Simulation summary

When Ge–Si bond oxidation in Ge(SiH₃)₂(OH)-SiH₃ (SiGe cluster model) by aqueous H₂SO₅ (1 mol dm⁻³ preassociated etchant, 3 further water molecules treated explicitly, oxidation in one elementary step) is calculated with PBE0-D3(BJ)/SMD//B3LYP-D4 (remark: this method missed its lab check), the relative Gibbs energy of the pre-reactive complex (25 °C, separated reactants as zero) is 8.7 kJ/mol, the GTS − G_reactants (separated reactants) for forming Ge-O and Si-O, breaking Ge-Si and O-O and transferring 2 H, at 25 °C is 67.5 kJ/mol and the Gibbs energy ΔG of the post-reactive complex relative to the reactants at infinite separation (25 °C) is -424.4 kJ/mol.
We ran PBEsol on r²SCAN geometries on K migration by the vacancy mechanism in Ti2AlC [P63/mmc] (on Al's site, paired with a vacancy of Al) (remark: the same calculation in r2SCAN missed its lab check; a structure wasn't relaxed in its final electronic state; diffusion in real samples may be far faster) and found that its diffusion activation energy at the equilibrium vacancy concentration, bulk Al reference is 3.52 eV.
We ran r²SCAN on HSE06 geometries on the As_O defect in c-In₂O₃ (charge +2, spin 1/2, about C1 symmetry, nucleus: In with 6 O at 2.10 to 2.24 Å, 3.27 Å from the atom with the most spin) (remark: this charge is never the stable one; the isotropic part lacks core polarization) and found that its Fermi contact hyperfine parameter a of ¹¹⁵In is 29.1 MHz and its axial component of the ¹¹⁵In hyperfine tensor, (A∥ − a_iso)/2 is 2.30 MHz.
We ran rev-vdW-DF2 on the band of the N-H stretch of weakly hydrogen-bonded NH2 bonded to Hf and Si (the lower in wavenumber of 2 such; one mode per cell) at the reacting site after the step N-H* + HfBr4 → N-HfBr3* + HBr on (0001)-oriented β-Si₃N₄ with 6.0 NH₂ and 6.0 NH surface species per nm² (cell area 1.5 nm²) (remark: the product may have lower forms) and found that its mean length of the bonds involved in the stretch is 1.036 Å.
We ran HSE06-D3(BJ)//r²SCAN+rVV10 on the etch step Cl(g) → Cl (on its neighbour Si), with none of the surface's bonds parted (the first reaction of Cl• near the Si-Si back bond of (*Si)2SiF2; once the site has reacted with 1 F2) on Si(100)(2×1)-F, one F atop each dimer atom (1.18 nm² surface cell) (remark: not checked against measurements; the path was followed in a higher electronic state; without the halogen atom's spin-orbit coupling) and found that its ΔE from the separated reactants to the product is -1.32 eV.
When the reaction O-H* + O-TiF3* → (O)2TiF2* + HF (later ligand exchange; following O-H* + TiF4 → O-TiF3* + HF; the grafted Ti is bonded to one O and one OH of the surface) on hydroxylated anatase TiO₂(001), OH_t density = 4.7 nm⁻² (t = terminal) (1.28 nm² surface cell) is calculated with r²SCAN+rVV10 (remark: this method missed its lab check on barriers), the reaction barrier is 0.69 eV, the reverse activation barrier measured from the adsorbed final state is 0.18 eV and the max(Ej − Ei) over all states i and later states j of the reaction path, including the desorbed state is 0.93 eV.
When the band of the Si-O stretch of OH bonded to Si (mixed with the motion of the slab's own bonds; bend of OH bonded to Si; the higher in wavenumber of 2 such; 6 modes per cell) at the reacting site after the step Zr-O-H* + HfCl4 → Zr-O-HfCl3* + HCl (earlier: ZrCl4 binds at O-H and loses Cl as HCl, then H2O replaces the grafted group's Cl with OH, releasing HCl (three times)) on α-cristobalite SiO2(101) with 4.9 single silanols per nm² (1.6 nm² cell) is calculated with DFT-PBEsol (remark: not checked against measurements; the product may have lower forms), the absolute IR intensity A per cell (E-field perpendicular to the surface) is 67 km/mol.
When the Nb_Hf–Hᵢ complex in m-HfO₂ (charge 0, atom: O with 1 Nb at 1.96 Å and 2 Hf at 2.09 to 2.18 Å, 2.0 Å from the defect) is calculated with PBEsol ΔSCF on r²SCAN geometries (remark: such values missed their lab check), the O 1s core-level shift relative to the same site in the perfect crystal is 0.28 eV and the O 1s core-level binding energy shift relative to the average over O sites in the perfect crystal is 0.04 eV.
When the Cd_Al defect in corundum (Al₂O₃) (charge 0, spin 1/2, about C1 symmetry, nucleus: Cd with 6 O at 2.03 to 2.23 Å, part of the defect, 2.18 Å from the atom with the most spin) is calculated with PBEsol on HSE06 geometries, the Voronoi atomic spin population ρ is 0.133 electrons.
When a Si atom (in C3H9Si; bonded to 3 C, and to O of the surface) of reacted SiHMe3 (split into C3H10OSi (with OH from the slab, with no bond to the surface) and H (on Si)) on Si₀.₅Ge₀.₅(100) slab with one Si-bound OH and one Ge-bound H per dimer, alternating between the two sides of the row (surface coverage 0.82 nm⁻²) is calculated with HSE06 ΔSCF on r²SCAN+rVV10 geometries (remark: its lab check passed, but had no case like this; one random arrangement of the alloy; other products may be lower), the Si 2p3/2 core-level binding energy (CLBE, from the surface's pre-adsorption vacuum level, aligned to one measured peak) is 105.19 eV and the EB(Si 2p3/2) − EB(substrate Si 2p3/2) is 1.46 eV.
We ran HSE06 (relaxed in HSE06) on a substitutional fluorine impurity (F_O) in low-density (4.75 g cm⁻³) amorphous InGaZnO₄ (O position, pre-defect bond distances (Å): 1.88 (Ga), 2.10 (In), 2.22 (In), 2.47 (Zn)) (remark: a learned potential made the glass; not checked against measurements; one site in one model; may include the glass's own relaxation; includes a lasting rearrangement of the glass; a lower form of another sort isn't counted) and found that its Ec − ε(1-/1+) is -0.06 eV.
We ran PBEsol on HSE06 geometries on Cu on Hf's site in HfSiO4 [I41/amd] (charge +1, spin 2, about C1 symmetry, nucleus: O with 1 Si at 1.71 Å and 1 Hf at 2.39 Å, 2.45 Å from the atom with the most spin) (remark: a lower, rearranged state exists) and found that its ¹⁷O isotropic hyperfine coupling constant is -8.88 MHz, its ¹⁷O dipolar hyperfine coupling T (A∥ = a_iso + 2T) is -18.4 MHz, its ¹⁷O quadrupolar coupling constant CQ is -6.36 MHz and its Voronoi atomic spin population ρ is 0.565 electrons.